Simulation summary

Calculations on a boron–cadmium defect pair (B_Ga–Cd_Ga) in wurtzite GaN (P6₃mc) (charge 0, spin 1/2, about C1 symmetry, nucleus: Ga with 4 N at 1.91 to 2.04 Å, 2.04 Å from the atom with the most spin) with DD-PBE0 on HSE06 geometries yield a nuclear quadrupole coupling constant (NQCC) of gallium-69 of 23.4 MHz and a site spin magnetisation (Voronoi-cell integration) of -0.005 electrons.